Calculated properties

| compound | case | theory | remark | A$_{iso}$(⁴⁷Ti) [MHz] | dipolar hyperfine constant T for ⁴⁷Ti (A∥ = a$_{iso}$ + 2T) [MHz] |
|---|---|---|---|---|---|
| rutile TiO$_2$ | Ag$_\text{Ti}$, charge 0, spin 1/2, about D2h symmetry, nucleus: Ti with 6 O at 1.90 to 2.01 Å, 3.6 Å from the atom with the most spin, mean of 4 alike | DFT-HSE06 | hardly checked against measurements for such a metal; this charge is never the stable one | -0.25 | -0.64 |